First-principles data

Compound, Space group, Case, Functional, Remark, Result
4H-SiC, P63mc, "P on the Si site next to the H interstitial, 4H polytype, charge 0, Cs symmetry, local vibrational mode: the 4th highest of 5, mostly of atoms other than the defect's H and P, in a phonon gap", r2SCAN meta-GGA, "its lab check passed, but had no case like this", wave number within the harmonic approximation 721 cm^-1; harmonic LVM frequency ω with ¹³C instead of ¹²C at one C neighbor 1.84 Å from the defect P atom 705 cm^-1
heavily doped SiGe (F-43m) with 3.12% substitution of Si by P ([P] = 7.3×10²⁰ cm⁻³), -, "non-SOC calculation, ordered alloy host at its undoped r2SCAN lattice constants, periodic neutral impurity array", r2SCAN meta-GGA, not checked against measurements, impurity scattering potential for electrons (rms matrix element times cell volume) at q = 0.57 Å⁻¹ and 0.04 eV from the conduction band edge 8 eV Å³